Calculated properties

Compound, Case, Functional, Remark, Result
iodine–iridium neutral-atom pair in isolation, "lowest electronic state found, spin-unrestricted", scalar-relativistic r2SCAN, -, net number of unpaired spins (0.9 Å apart) 0.00; net number of unpaired spins (1 Å apart) 0.00; net number of unpaired spins (1.1 Å apart) 0.00; net number of unpaired spins (1.2 Å apart) 2; net number of unpaired spins (1.3 Å apart) 2; net number of unpaired spins (1.4 Å apart) 2
CH3CH2CH2CH2* ⟶ CH3CH2CH2CH* + H* at the Al-terminated (110) facet of γ-phase TiAl, -, harmonic transition-state theory on rev-vdW-DF2, this method missed its lab check on barriers, "log10 of the forward rate constant in s⁻¹ (200 °C) 6.3; log10 of the forward rate constant in s⁻¹ (300 °C) 7.4; log10 of the forward rate constant in s⁻¹ (400 °C) 8.1; log10 of the backward rate constant in s⁻¹ (300 °C, per site at unit coverages) 2.2"